{"compound": "Mo3MnV4", "space_group": "Im-3m", "method": "r2SCAN", "lattice constant a [Å]": 6.033, "density [g/cm³]": 8.265, "mean distance to the nearest neighbour [Å]": 2.613}
{"compound": "Cd2Na2RbCsO4", "space_group": "C2", "system": "+1.2% (001) biaxial strain", "method": "PET-OMat-S (machine-learned potential)", "energy relative to the unstrained cell [meV/atom]": 1.157, "mean in-plane stress, positive in tension [GPa]": 0.791}